Calculated properties

hydroxyl-covered monoclinic ZrO<sub>2</sub>(-111) with a bridging OH density of 4.5 × 10¹⁴ cm⁻², surface Zr atom (bonded to 6 O; 1.4 Å below the adsorbate-free surface's top heavy atom) beside intact adsorbed EtCOOH, adsorbate coverage of 0.75 per nm² by PBEsol ΔSCF on r²SCAN+rVV10 geometries (remark: its lab check passed, but had no case like this; its calibration, in a metal, may not carry over; at best metastable, as a reacted form is lower; a bond of the surface opens; less sure for a transition metal in a compound) → Zr 3d5/2 core ionization energy (relative to the vacuum level of the surface with no adsorbate, calibrated using one experimental peak) 186.08 eV